When an O atom (bonded to 2 In, 1 Ga and 1 Zn; 3.21 Å from the defect) at an O vacancy (charge +2; the missing O was bonded to 2 In, 1 Ga and 1 Zn; nearest metals Zn at 2.0 Å, In at 2.4 Å, Ga at 2.6 Å, In at 2.8 Å and Zn at 3.2 Å) in amorphous InGaZnO4 quenched at 3 K/ps is calculated with HSE06 on r2SCAN geometries (remark: such values missed their lab check; a learned potential made the glass), the ¹⁷O QCC (C_Q) is -4.28 MHz.